First-principles data

Task: estimate the r2SCAN+rVV10 result for a free-standing (100) slab of antipolar orthorhombic (Pbca) HfO₂ with 6 cation layers (indexed on a 10.0 × 5.2 × 5.0 Å cell, with 2 × (O replaced by 2 F) on each face per 26 Å² cell) (remark: not checked against measurements).
Answer: effective coordination number in cation layer 1 (counted from the surface, mean of both faces) 6.7, effective coordination number in cation layer 2 (counted from the surface, mean of both faces) 6.6 and effective coordination number in cation layer 3 (counted from the surface, mean of both faces) 6.8